First-principles data

Calculations on a two-dimensional crystal of ZrSeTe with HSE06 (remark: doubtful) yield a valence band maximum below the vacuum level of 5.97 eV.
With PBEsol, we obtain for a two-dimensional crystal of PtZrSe4 a valence band maximum below the vacuum level of 4.99 eV.
With MS2, we obtain for a two-dimensional crystal of Ga2SeS (+1.5% biaxial strain in its plane) (remark: doubtful) a valence band maximum below the vacuum level of 6.10 eV.
Calculations on a sheet of WMoS4 with PBEsol yield a valence band maximum below the vacuum level of 5.88 eV.
Calculations on a two-dimensional crystal of HfTiS6 with LDA (remark: doubtful) yield a valence band maximum below the vacuum level of 5.84 eV.
Calculations on a sheet of ZrTiS2Se2 (+0.5% uniaxial strain in its plane, at right angles to a shortest lattice vector) with PBE yield a valence band maximum below the vacuum level of 5.64 eV.
With PBE, we obtain for a two-dimensional crystal of nickel dichloride (+2.4% biaxial strain in its plane) a valence band maximum below the vacuum level of 6.87 eV.
With PBE, we obtain for a two-dimensional crystal of InSbTe3 (+0.8% biaxial strain in its plane) (remark: doubtful) a valence band maximum below the vacuum level of 5.24 eV.
Calculations on a two-dimensional crystal of manganese diiodide with r2SCAN yield a valence band maximum below the vacuum level of 5.98 eV.
With HSE06, we obtain for a two-dimensional crystal of Al2SeS (on the lattice of Ga2SeS) a valence band maximum below the vacuum level of 6.58 eV.
Calculations on a two-dimensional crystal of SnGeSe2 (+1.5% biaxial strain in its plane) with HSE06 yield a valence band maximum below the vacuum level of 5.28 eV.
With HSE06, we obtain for a two-dimensional crystal of BiSbS3 (remark: doubtful) a valence band maximum below the vacuum level of 6.40 eV.
Calculations on a two-dimensional crystal of BiIn3Se3Te3 with HSE06@PBE (remark: doubtful) yield a valence band maximum below the vacuum level of 5.81 eV.
Calculations on a two-dimensional crystal of Si2AsP with PBE (remark: doubtful) yield a valence band maximum below the vacuum level of 5.63 eV.
Calculations on a two-dimensional crystal of Bi2SbAsSe3Te3 (-1% biaxial strain in its plane) with PBEsol (remark: doubtful) yield a valence band maximum below the vacuum level of 5.40 eV.
Calculations on a two-dimensional crystal of germanium monoselenide with PBE yield a valence band maximum below the vacuum level of 5.14 eV.
Calculations on a sheet of MoTe2 (+4.5% uniaxial strain in its plane, at right angles to a shortest lattice vector, other dimensions held) with LDA yield a valence band maximum below the vacuum level of 5.22 eV.
Calculations on a two-dimensional crystal of lead monoxide with r2SCAN+D3(BJ) yield a valence band maximum below the vacuum level of 4.98 eV.
Calculations on a two-dimensional crystal of AgInI2 (+1.6% uniaxial strain along a shortest lattice vector, other dimensions held) with HSE06@PBE yield a valence band maximum below the vacuum level of 6.00 eV.
Calculations on a two-dimensional crystal of gallium monosulfide with PBE yield a valence band maximum below the vacuum level of 6.22 eV.
With r2SCAN, we obtain for a two-dimensional crystal of lead sulphide a valence band maximum below the vacuum level of 4.53 eV.
Calculations on a two-dimensional crystal of tungsten telluride with HSE06@PBE yield a valence band maximum below the vacuum level of 4.78 eV.
With PBEsol, we obtain for a two-dimensional crystal of HgSbSe2S a valence band maximum below the vacuum level of 5.82 eV.
With PBE, we obtain for a two-dimensional crystal of stannous oxide a valence band maximum below the vacuum level of 5.23 eV.